Simulation summary

Compound, Symmetry, Case, Method, Remark, Result
"short-circuited Mo/o-ZrO2/Mo heterostructure (polar Pca2_1 phase, all layers (111)-oriented)", -, "6 cation planes thick, bcc Mo strained to fit the film, abrupt single-domain model, polarization counted from cubic fluorite", RPBE on r2SCAN+rVV10 geometries, the same calculation in HSE06 missed its lab check; the electrode is strained by up to 6.8%, electron Schottky barrier height with polarization pointing away from the interface 0.65 eV; Φn (P pointing toward the interface) 0.95 eV; p-type Schottky barrier with polarisation pointing away from the interface 3.29 eV; p-type Schottky barrier with polarisation pointing towards the interface 2.99 eV
monoclinic HfO2, P21/c, "Se on O's site, in its lowest form at each charge", HSE06, the supercell may bias an open shell's anisotropy; not checked against measurements, "lowest principal elastic dipole moment at charge -1 and EF = Ev (positive sign: defect expands the lattice) 3.0 eV; intermediate principal value of the elastic dipole tensor (positive = expansive) for charge state -1, Fermi level at the VBM 14.5 eV; largest elastic dipole eigenvalue at charge -1, Fermi energy at the valence-band maximum (positive if the lattice expands) 27.9 eV"
"reactant-side complex (gas-phase addition, MoO2Br2 + N2H4 → MoO(NH2NH)(OH)Br2)", -, singlet, ωB97X-D3(BJ), -, H–N distance (bond broken in the reaction) 1.02 angstrom; hydrogen-nitrogen bond order from Mayer analysis for the bond that the reaction breaks 0.98; Mo-N bond distance (bond that forms during the reaction) 2.26 angstrom; Mayer bond order (MBO) of the Mo–N bond created during the reaction 0.53; H-O bond distance (bond that forms during the reaction) 2.53 angstrom; Mayer bond order (MBO) of the H–O bond created during the reaction 0.00
clean β-Ga2O3(010) slab, -, "Cl atom (in ClMoO2; bonded to Mo, and to Ga of the surface) of the adsorbed product of the step MoO2Cl2 → MoO2Cl* + Cl*, coverage 0.73 per nm²", r2SCAN ΔSCF on r2SCAN+rVV10 geometries, "its lab check passed, but had no case like this; the surface is metastable, as it has a lower form; the product may have lower forms", "Cl 2p3/2 core ionization energy (relative to the vacuum level of the surface with no adsorbate, calibrated using one experimental peak) 205.11 eV"
CHC(CF3)O on the (111) surface of copper, -, -, RPBE//rev-vdW-DF2, the same calculation in rev-vdW-DF2 missed its lab check, ΔEf [CH4(g)/H2O(g)/HF(g)/H2(g) reference] 7.17 eV
hexagonal WC (tungsten carbide), "P-6m2, no. 187", migration of the Si interstitial, r2SCAN, -, net Bader charge of the Si atom in the transition state 1.02 e; magnetic moment of Si at the transition state 0.0 μB; saddle-point relaxation volume 13.5 Å³; closest Si-C contact in the saddle-point configuration 1.95 angstrom; closest Si-W contact in the saddle-point configuration 2.23 angstrom
"fluorinated bixbyite In2O3(111), with 3.4 F per nm²", -, "reaction In(CH3)* + 2 F* → In vacancy + InF2(CH3)(g) at a top In atom (originally bonded to 3 O and 3 F), 1.78 nm² cell", rev-vdW-DF2//r2SCAN+rVV10, not checked against measurements; a state may be metastable, desorption energy of the volatile etch product 3.98 eV
the reaction SiI3CH2CHCH2* → CH2CHCH2* + SiI3* on Si-terminated IrSi(011) (axes b < a < c), -, -, RPBE//rev-vdW-DF2, "the reactant is unbound in this method, so this means little", energy barrier for the surface reaction from the adsorbed initial state 0.72 eV
gas-phase dissociation AsMe2(iPr) → AsMe(iPr) + CH3, -, -, r2SCAN-D4//ωB97X-D3(BJ), not checked against measurements, BDE at 0 K 2.55 eV
atomic C adsorbed on Sc/Si-terminated ScSi(010) (axes c < a < b), -, -, rev-vdW-DF2, -, closest C(ads)–Si(surf) contact 1.89 angstrom; closest C(ads)–Sc(surf) contact 2.09 angstrom
In-Ga-O in the amorphous phase (In:Ga at. ratio 3:1), -, "Ga atom (bonded to 4 O; 3.43 Å from the defect) at an O vacancy holding one H (charge +1; as H on metal; the missing O was bonded to 3 In and 1 Ga; nearest metals In at 2.1 Å, In at 2.4 Å, In at 2.5 Å, Ga at 3.2 Å and Ga at 3.4 Å)", r2SCAN, such values missed their lab check; a learned potential made the glass; includes a lasting rearrangement of the glass, gallium-71 quadrupolar coupling C_Q 15.9 MHz; asymmetry parameter η of the electric field gradient tensor 0.39
amorphous InGaZnO4 of low density (4.75 g/cm³), -, "Zn atom (bonded to 4 O; 3.82 Å from the defect) at an O vacancy (charge +2; the missing O was bonded to 2 In, 1 Ga and 1 Zn; nearest metals Ga at 2.1 Å, In at 2.2 Å, In at 2.7 Å, Zn at 2.9 Å and Ga at 3.1 Å)", HSE06 on r2SCAN geometries, "such values missed their lab check; a learned potential made the glass; includes a lasting rearrangement of the glass; the sign means little, as η is near 1", ⁶⁷Zn NQCC (C_Q) -30.7 MHz
"Al(CH3)2Cl on the Al-precovered (12.8 atoms nm⁻²), Al/Ni-terminated NiAl(110) surface", -, 0.94 nm² cell, RPBE//rev-vdW-DF2, the same calculation in rev-vdW-DF2 missed its lab check on clean surfaces, E_ads (negative if bound) -0.49 eV; adsorption energy penalty vs. the clean surface (positive = weaker binding) -0.23 eV
"Mo(110), with half a layer of O in threefold hollows (2×1)", -, "C atom (bonded to 3 H and Al, and to Mo of the surface) of intact adsorbed AlMe3, coverage 0.89 per nm²", r2SCAN ΔSCF on r2SCAN+rVV10 geometries, "its lab check passed, but had no case like this; at best metastable, as a reacted form is lower", C 1s XPS peak position on a Fermi-referenced binding-energy scale calibrated with one measured line 283.35 eV
aqueous equilibrium [Sb(OH)4]⁻ + C6H6O2 ⇌ [Sb(C6H4O2)(OH)2]⁻ + 2 H2O, -, "ligand, in any protonation state: catecholate", ωB97M-V/C-PCM//B3LYP-D4 with no outer waters, "not checked against measurements, and ωB97M-V/SMD's mean absolute error on binding constants is 8.1 log units", logarithm of the equilibrium constant (log_10 K) at 25 °C 10.2
gaseous HfF3(NMe2)⁻, -, "doublet, anion of: (dimethylamido)trifluorohafnium", ωB97X-D3(BJ), -, ZPE 2.351 eV
tetragonal P42/nmc phase of ZrO2 with Ge on 6.25% of the cation sublattice and charge-uncompensated vacancies on 3.12% of the O sublattice, -, "stress-free, one quasi-random Zr30Ge2O62 cell", HSE06, "not checked against measurements; the tetragonal cell is distorted, and is tetragonal only on average", calculated VBM–CBM gap (counting any defect levels) 3.8 eV
(10-10)-oriented 180° domain wall in Al0.667Zn0.167Ti0.167N with the wurtzite structure, -, "the zigzag inversion boundary IDB*, one random arrangement of 216 sites", PBEsol on r2SCAN+rVV10 geometries, not checked against measurements, domain wall energy density 191 mJ/m²; average barrier to domain-wall displacement by one step with the wall constrained to stay planar 345 mJ/m²
cubic RuTi, "Pm-3m, no. 221", "dissolved W, rich limits set by the pure elements or spontaneous vacancies, ignoring other compounds", optB86b-vdW on r2SCAN geometries, the same calculation in r2SCAN missed its lab check, "activation energy for Ti-vacancy-mediated diffusion at equilibrium under Ru-rich conditions, referenced to the most stable site 5.31 eV; equilibrium activation energy for diffusion by the Ti vacancy mechanism, relative to its most stable site (Ti-rich limit) 8.92 eV"
alpha-quartz silica, -, "pair made of a Cu interstitial defect and N incorporated on the O sublattice, charge +1, spin 1/2, about C1 symmetry, nucleus: Cu with 1 N at 1.82 Å and 3 O at 1.93 to 2.31 Å, part of the defect and with the most spin", HSE06, "transition-metal guests' couplings missed their lab check; much of the isotropic part may be the PAW potential's error; the orbital term is left out, and may be large", principal value of A(⁶³Cu) closest to zero 390 MHz; intermediate-magnitude principal value of the ⁶³Cu hyperfine tensor 475 MHz; largest-magnitude principal value of the ⁶³Cu hyperfine tensor 1201 MHz; core spin-polarization contribution to A_iso(⁶³Cu) -178 MHz
c-[C(C)CHCHCHCH]* + O* → c-[C(C)CCHCHCH]* + OH* on Rh(211), -, -, optB88-vdW//rev-vdW-DF2, the same calculation in rev-vdW-DF2 missed its lab check, transition-state energy relative to the separately adsorbed reactants 1.47 eV
intermediate of the gas-phase ligand exchange MoCl4 + Al(N(CH3)2)3 → Mo(N(CH3)2)Cl3 + Al(N(CH3)2)2Cl, -, "triplet, with both the old and the new bonds", r2SCAN-D4//ωB97X-D3(BJ), not checked against measurements, "H_rel (298 K, separated reactants as zero) -187.5 kJ/mol"
"Hf0.5Zr0.5O2:Dy (Pca2₁, 12.5% cation-site substitution, 3.12% of O sites vacant for charge balance)", -, "stress-free, one quasi-random Hf14Zr14Dy4O62 cell, single domain, axis 1 the long one and 3 along the polarization as counted from fluorite", r2SCAN, not checked against measurements, piezoelectric coefficient d31 1.3 pm/V; piezoelectric coefficient d32 -3.1 pm/V; piezoelectric coefficient d15 3.0 pm/V; piezoelectric coefficient d24 9.7 pm/V
β1-trinickel silicide, -, r2SCAN structure, r2SCAN, -, areal ballistic conductance for transport normal to the (001) plane 0.283 ×10¹⁵ S/m²; areal ballistic conductance for transport normal to the (110) plane 0.317 ×10¹⁵ S/m²; areal ballistic conductance for transport normal to the (111) plane 0.320 ×10¹⁵ S/m²